First-principles data

Calculations on PdSn2Bi (space group P-3m1, No. 164) with DFT (r2SCAN) yield an average volume per atom of 25.9 Å^3/atom.

When BiO2 (monoclinic, C2/c) is measured, the optical gap is 2.0 eV (powder, UV-Vis diffuse reflectance). Calculations on BiO2 (space group I4_1/a, No. 88) with hybrid DFT (HSE06) yield a computed minimum direct energy gap of 2.07 eV.

With DFT (r2SCAN), we obtain for MnSnP2 (space group I-42d, No. 122) a ΔHf of -0.27 eV/atom.

Calculations on LiZnFeV2O8 (space group P1, No. 1) with r2SCAN+U yield a computed minimum direct energy gap of 2.64 eV.

With DFT (r2SCAN), we obtain for Li2Ag2SiSe4 (space group Ccce) an average volume per atom of 26.4 Å^3/atom.

Calculations on Fe(OH)2F (space group Cc, No. 9) with DFT (r2SCAN) yield an average volume per atom of 8.3 Å^3/atom.

Calculations on BaBe4O5 (space group Pmn21) with DFT (r2SCAN) yield a theoretical density of 3.73 g/cm3, a signed distance to the hull of all other phases (positive above) of 53 meV atom⁻¹ and a cohesive energy of 6.04 eV/atom.

With r2SCAN+rVV10, we obtain for Th(PO4)I (space group P2_1/c, No. 14) a theoretical density of 5.54 g/cm3, a signed distance to the hull of all other phases (positive above) of -18 meV atom⁻¹ and a cohesive energy of 6.15 eV/atom.

Calculations on KNa2VO4 (space group Pmn2_1, No. 31) with DFT (r2SCAN) yield an average volume per atom of 15.5 Å^3/atom.

With r2SCAN+rVV10, we obtain for RbNb3O2N4 (space group Cmcm) a bulk modulus of 82 GPa.

With DFT (r2SCAN), we obtain for Cs2AlH3 (space group Cmcm, No. 63) a computed band-gap energy of 1.19 eV.

With r2SCAN+U, we obtain for Fe7TiO12 (space group R3m, No. 160) a theoretical density of 4.82 g/cm3.